Computed values

DFT-r2SCAN run on ThURhPt₃ in P4̄m2 finished: enthalpy of formation = -1.06 eV/atom
r²SCAN+rVV10 run on ZnO (zinc oxide) finished: enthalpy of formation = -1.67 eV/atom [observed: formation enthalpy = -348.28 kJ/mol (298.15 K)]
r²SCAN+rVV10 run on CeSbNSe₂ in P4/nmm finished: enthalpy of formation = -1.11 eV/atom
DFT-PBEsol run on NaLaS2 in R-3m finished: enthalpy of formation = -1.86 eV/atom
DFT-r2SCAN run on Cs₃NbF₈ in I4̄2m finished: enthalpy of formation = -3.29 eV/atom
DFT-r2SCAN run on PrNiH3 in Cmcm finished: enthalpy of formation = -0.48 eV/atom
r²SCAN+rVV10 run on KAcRh4As4 in Cmmm finished: enthalpy of formation = -0.81 eV/atom
DFT-PBEsol run on Pt₂InSn in P6̄m2 finished: enthalpy of formation = -0.55 eV/atom